Computed values

Crystal, Symmetry, Case, Method, Remark, Result, lab value
InFe₈Zr₃, "R3m, #160", -, r2SCAN with spin–orbit coupling, -, "orbital moments (spins along c, In) 0.002 μB; orbital moments (spins along a, In) 0.004 μB", -
Ni6Ir2Si, C2/m, -, r2SCAN with spin–orbit coupling, -, "orbital moments (spins along [1 0 0.77], Ir) 0.037 μB; orbital moments (spins along b, Ir) 0.031 μB", -
A15 V3Si, Pm-3n, -, r2SCAN0, -, formation energy -0.55 eV per atom, formation enthalpy = -154.9 kJ/mol (cubic)
NiPd8Au2, P-1, -, r2SCAN, -, field gradient Vzz (Au) -2.48 ×10²¹ V/m²; field gradient's asymmetry (Au) 0.94, -
yttrium oxide nitrate (YO(NO₃)), "Pcca, #54", at 300 kelvin, r2SCAN+rVV10, -, lattice thermal conductivity 3.7 W/(m K); isotopically pure lattice thermal conductivity 3.7 W/(m K); lattice thermal conductivity in 100 nm grains 3.3 W/(m K); lattice thermal diffusivity 1.5 mm²/s; heat capacity weighted anharmonic linewidth percent of frequency 1.8, -
MnNi4Pt5, Pmmm, -, r2SCAN, -, field gradient's asymmetry (Mn) 0.17, -
PtTa₂Se₇, "C2/m, #12", -, r2SCAN with spin–orbit coupling, "The undoped crystal's own electrons and holes change the coefficient by 10 μV/K or more up to 10²⁰ per cm³ at 300 K, up to 10²¹ at 600 K and up to 10²¹ at 900 K, and the second set's often at heavier doping and lower temperature too. Those values, of which some even have their sign reversed, hang on the overlap, and on giving electrons and holes the same relaxation time. r2SCAN can close a real gap", undoped Seebeck coefficient (300 K) -7 μV/K, -
Ba6Nb2O11, P1, electrons, HSE06 with spin–orbit coupling, -, Seebeck coefficient at 900 K (doping 1e+18 per cm³) -743 μV/K; Seebeck coefficient at 900 K (doping 1e+19 per cm³) -545 μV/K; Seebeck coefficient at 900 K (doping 1e+20 per cm³) -347 μV/K; Seebeck coefficient at 900 K (doping 1e+21 per cm³) -149 μV/K, -